First-principles data

At the HSE06 on r²SCAN geometries level, an In atom (neighbours O at 2.11, 2.15, 2.19, 2.23, 2.25 and 2.49 Å; nearest metal Ga at 3.20 Å; 4.5 Å from the defect) at an O vacancy holding one H (charge 0; as H on metal; the missing O was bonded to 1 In, 1 Ga and 1 Zn; nearest metals Ga at 1.8 Å, In at 2.1 Å, Zn at 2.5 Å, Ga at 2.9 Å and Zn at 3.1 Å) in amorphous phase of In-Ga-Zn-O with 1:2:1 cation stoichiometry (remark: not checked against measurements; a learned potential made the glass; it may ionize in a larger cell; this method's Ga and In couplings were 30 to 70% too small in two measured radicals; the isotropic part lacks core polarization; this form is never the stable one in HSE06) shows an isotropic ¹¹⁵In hyperfine coupling of 202 MHz, a principal ¹¹⁵In hyperfine value (smallest in size) of 198 MHz, a principal ¹¹⁵In hyperfine value (middle in size) of 199 MHz and a principal ¹¹⁵In hyperfine value (largest in size) of 209 MHz. According to LAK on r²SCAN geometries, an In atom (neighbours O at 2.07, 2.10, 2.11, 2.16 and 2.17 Å; nearest metal Zn at 3.01 Å; 4.92 Å from the defect) at an O vacancy (charge +1; the missing O was bonded to 2 In and 1 Ga; nearest metals Ga at 1.7 Å, In at 1.9 Å, In at 2.4 Å, Zn at 3.2 Å and Zn at 3.3 Å) in amorphous InGaZnO₄ cooled from the melt at 3 K/ps (remark: not checked against measurements; a learned potential made the glass; the isotropic part lacks core polarization; this form is never the stable one in HSE06) has an isotropic ¹¹⁵In hyperfine coupling of 40.1 MHz, a principal ¹¹⁵In hyperfine value (smallest in size) of 35.1 MHz, a principal ¹¹⁵In hyperfine value (middle in size) of 36.1 MHz and a principal ¹¹⁵In hyperfine value (largest in size) of 49.0 MHz. According to HSE06 on r²SCAN geometries, an In atom (neighbours O at 2.07, 2.13, 2.14, 2.16 and 2.18 Å; nearest metal Ga at 3.06 Å; 4.21 Å from the defect) at an O vacancy (charge +1; the missing O was bonded to 1 Ga and 3 Zn; nearest metals Zn at 1.8 Å, Zn at 2.1 Å, Zn at 2.3 Å, Ga at 2.7 Å and Zn at 2.9 Å) in amorphous phase of In-Ga-Zn-O with 1:3:6 cation stoichiometry (remark: not checked against measurements; a learned potential made the glass; this method's Ga and In couplings were 30 to 70% too small in two measured radicals; the isotropic part lacks core polarization; this form is never the stable one in HSE06) has an isotropic ¹¹⁵In hyperfine coupling of 33.0 MHz, a principal ¹¹⁵In hyperfine value (smallest in size) of 32.2 MHz, a principal ¹¹⁵In hyperfine value (middle in size) of 32.7 MHz and a principal ¹¹⁵In hyperfine value (largest in size) of 34.2 MHz. According to HSE06 on r²SCAN geometries, an In atom (neighbours O at 2.03, 2.07, 2.09, 2.21 and 2.28 Å; nearest metal Zn at 2.93 Å; 2.31 Å from the defect) at an O vacancy (charge +1; the missing O was bonded to 1 In and 2 Ga; nearest metals Ga at 1.8 Å, Ga at 2.0 Å, In at 2.3 Å, Ga at 3.4 Å and Zn at 3.6 Å) in amorphous phase of In-Ga-Zn-O with 2:3:1 cation stoichiometry (remark: not checked against measurements; a learned potential made the glass; this method's Ga and In couplings were 30 to 70% too small in two measured radicals; the isotropic part lacks core polarization; this form is never the stable one in HSE06) has an isotropic ¹¹⁵In hyperfine coupling of 146 MHz, a principal ¹¹⁵In hyperfine value (smallest in size) of 139 MHz, a principal ¹¹⁵In hyperfine value (middle in size) of 139 MHz and a principal ¹¹⁵In hyperfine value (largest in size) of 159 MHz. At the r2SCAN level, an In atom (neighbours O at 2.08, 2.09, 2.13, 2.33 and 2.49 Å; nearest metal In at 3.18 Å; 2.14 Å from the defect) with the most spin in its sphere at an O vacancy (charge +1; the missing O was bonded to 3 In; nearest metals In at 2.1 Å, In at 2.4 Å, In at 3.2 Å, In at 3.3 Å and Ga at 3.5 Å) in amorphous phase of In-Ga-Zn-O with 3:2:1 cation stoichiometry (remark: not checked against measurements; a learned potential made the glass; it may ionize in a larger cell; this method's Ga and In couplings were 30 to 70% too small in two measured radicals; the isotropic part lacks core polarization; this form is never the stable one in HSE06) shows an isotropic ¹¹⁵In hyperfine coupling of 2144 MHz, a principal ¹¹⁵In hyperfine value (smallest in size) of 2103 MHz, a principal ¹¹⁵In hyperfine value (middle in size) of 2105 MHz and a principal ¹¹⁵In hyperfine value (largest in size) of 2223 MHz. At the LAK on r²SCAN geometries level, an In atom (neighbours O at 2.04, 2.16, 2.18, 2.21, 2.21 and 2.30 Å; nearest metal Ga at 2.98 Å; 4.09 Å from the defect) at interstitial H (charge 0; as H on metal; nearest metals Zn at 1.6 Å, Ga at 2.5 Å, Zn at 2.8 Å, Ga at 3.0 Å and In at 3.2 Å) in amorphous phase of In-Ga-Zn-O with 1:3:2 cation stoichiometry (remark: a learned potential made the glass; the structure isn't a minimum in HSE06; the isotropic part lacks core polarization; this form is never the stable one in HSE06) shows an isotropic ¹¹⁵In hyperfine coupling of -25.6 MHz, a principal ¹¹⁵In hyperfine value (smallest in size) of -22.0 MHz, a principal ¹¹⁵In hyperfine value (middle in size) of -27.3 MHz and a principal ¹¹⁵In hyperfine value (largest in size) of -27.7 MHz. According to HSE06 on r²SCAN geometries, an In atom (neighbours O at 2.03, 2.04, 2.09 and 2.15 Å; nearest metal In at 3.22 Å; 2.35 Å from the defect) at an O vacancy (charge +1; the missing O was bonded to 2 In and 2 Zn; nearest metals Zn at 1.7 Å, In at 2.1 Å, Zn at 2.3 Å, In at 2.4 Å and In at 3.8 Å) in amorphous phase of In-Ga-Zn-O with 3:1:1 cation stoichiometry (remark: not checked against measurements; a learned potential made the glass; it may ionize in a larger cell; this method's Ga and In couplings were 30 to 70% too small in two measured radicals; the isotropic part lacks core polarization; this form is never the stable one in HSE06) has an isotropic ¹¹⁵In hyperfine coupling of 90.0 MHz, a principal ¹¹⁵In hyperfine value (smallest in size) of 88.0 MHz, a principal ¹¹⁵In hyperfine value (middle in size) of 89.0 MHz and a principal ¹¹⁵In hyperfine value (largest in size) of 94.0 MHz. According to r2SCAN, an In atom (neighbours O at 2.14, 2.14, 2.14, 2.16, 2.21 and 2.28 Å; nearest metal Zn at 3.03 Å; 5.08 Å from the defect) at an O vacancy (charge +1; the missing O was bonded to 1 In and 2 Ga; nearest metals Ga at 1.8 Å, In at 2.3 Å, Ga at 3.0 Å, Zn at 3.1 Å and Ga at 3.4 Å) in amorphous In-Ga-Zn oxide (In:Ga:Zn = 1:1:2) (remark: not checked against measurements; a learned potential made the glass; it may ionize in a larger cell; this method's Ga and In couplings were 30 to 70% too small in two measured radicals; the isotropic part lacks core polarization; this form is never the stable one in HSE06) has an isotropic ¹¹⁵In hyperfine coupling of 119 MHz, a principal ¹¹⁵In hyperfine value (smallest in size) of 117 MHz, a principal ¹¹⁵In hyperfine value (middle in size) of 117 MHz and a principal ¹¹⁵In hyperfine value (largest in size) of 122 MHz. According to HSE06 on r²SCAN geometries, an In atom (neighbours O at 2.04, 2.05, 2.16, 2.33, 2.40 and 2.56 Å; nearest metal Ga at 2.96 Å; 2.49 Å from the defect) at interstitial H (charge 0; as H on metal; nearest metals Zn at 1.7 Å, In at 2.3 Å, In at 2.5 Å, In at 3.1 Å and Zn at 3.2 Å) in amorphous phase of In-Ga-Zn-O with 5:1:6 cation stoichiometry (remark: a learned potential made the glass; the structure isn't a minimum in HSE06; this method's Ga and In couplings were 30 to 70% too small in two measured radicals; the isotropic part lacks core polarization; this form is never the stable one in HSE06) has an isotropic ¹¹⁵In hyperfine coupling of -82.4 MHz, a principal ¹¹⁵In hyperfine value (smallest in size) of -81.0 MHz, a principal ¹¹⁵In hyperfine value (middle in size) of -82.4 MHz and a principal ¹¹⁵In hyperfine value (largest in size) of -83.9 MHz. According to HSE06 on r²SCAN geometries, an In atom (neighbours O at 2.05, 2.06 and 2.08 Å; nearest metal In at 3.19 Å; 1.56 Å from the defect) with the most spin in its sphere at an O vacancy holding one H (charge 0; as H on metal; the missing O was bonded to 3 In and 1 Ga; nearest metals In at 1.6 Å, Ga at 2.2 Å, In at 2.3 Å, In at 3.3 Å and Ga at 3.6 Å) in a-InGaO (In:Ga = 1:1) (remark: not checked against measurements; a learned potential made the glass; this method's Ga and In couplings were 30 to 70% too small in two measured radicals; the isotropic part lacks core polarization; this form is never the stable one in HSE06) has an isotropic ¹¹⁵In hyperfine coupling of 3401 MHz, a principal ¹¹⁵In hyperfine value (smallest in size) of 3296 MHz, a principal ¹¹⁵In hyperfine value (middle in size) of 3297 MHz and a principal ¹¹⁵In hyperfine value (largest in size) of 3611 MHz. At the r2SCAN level, an In atom (neighbours O at 2.03, 2.06, 2.10 and 2.13 Å; nearest metal Zn at 3.08 Å; 2.5 Å from the defect) at an O vacancy (charge +1; the missing O was bonded to 1 In, 1 Ga and 2 Zn; nearest metals Ga at 1.8 Å, Zn at 2.0 Å, In at 2.5 Å, Zn at 2.6 Å and Ga at 3.2 Å) in amorphous phase of In-Ga-Zn-O with 1:1:4 cation stoichiometry (remark: not checked against measurements; a learned potential made the glass; this method's Ga and In couplings were 30 to 70% too small in two measured radicals; the isotropic part lacks core polarization; this form is never the stable one in HSE06) shows an isotropic ¹¹⁵In hyperfine coupling of 71.3 MHz, a principal ¹¹⁵In hyperfine value (smallest in size) of 67.2 MHz, a principal ¹¹⁵In hyperfine value (middle in size) of 67.7 MHz and a principal ¹¹⁵In hyperfine value (largest in size) of 78.9 MHz. At the LAK on r²SCAN geometries level, an In atom (neighbours O at 2.14, 2.17, 2.17, 2.21 and 2.26 Å; nearest metal Zn at 3.14 Å; 2.0 Å from the defect) with the most spin in its sphere at an O vacancy (charge +1; the missing O was bonded to 2 In and 2 Zn; nearest metals In at 2.0 Å, Zn at 2.4 Å, In at 2.5 Å, Zn at 2.7 Å and Zn at 2.8 Å) in a-InZnO (In:Zn = 1:3) (remark: not checked against measurements; a learned potential made the glass; it may ionize in a larger cell; the isotropic part lacks core polarization; this form is never the stable one in HSE06) shows an isotropic ¹¹⁵In hyperfine coupling of 1987 MHz, a principal ¹¹⁵In hyperfine value (smallest in size) of 1923 MHz, a principal ¹¹⁵In hyperfine value (middle in size) of 1927 MHz and a principal ¹¹⁵In hyperfine value (largest in size) of 2112 MHz. At the LAK on r²SCAN geometries level, an In atom (neighbours O at 2.11, 2.19, 2.22, 2.23, 2.24 and 2.35 Å; nearest metal Ga at 3.00 Å; 6.24 Å from the defect) at an O vacancy holding one H (charge 0; as H on metal; the missing O was bonded to 3 In and 1 Zn; nearest metals In at 2.0 Å, In at 2.1 Å, Zn at 2.4 Å, Zn at 3.2 Å and Zn at 3.2 Å) in amorphous phase of In-Ga-Zn-O with 2:1:3 cation stoichiometry (remark: not checked against measurements; a learned potential made the glass; it may ionize in a larger cell; the isotropic part lacks core polarization; this form is never the stable one in HSE06) shows an isotropic ¹¹⁵In hyperfine coupling of 52.5 MHz, a principal ¹¹⁵In hyperfine value (smallest in size) of 52.3 MHz, a principal ¹¹⁵In hyperfine value (middle in size) of 52.4 MHz and a principal ¹¹⁵In hyperfine value (largest in size) of 52.8 MHz.